When a complex of Mg incorporated on the In sublattice and a F interstitial in bixbyite diindium trioxide (space group Ia-3, No. 206) (charge -1, spin 1/2, on the In site with 6 O at a mean 2.18 Å, about C1 symmetry, nucleus: In with 6 O at 2.12 to 2.25 Å, 3.52 Å from the atom with the most spin) is calculated with r2SCAN on HSE06 geometries (remark: a lower, rearranged state exists), the CQ(¹¹⁵In) is 119 MHz and the site spin magnetisation (Voronoi-cell integration) is -0.001 electrons.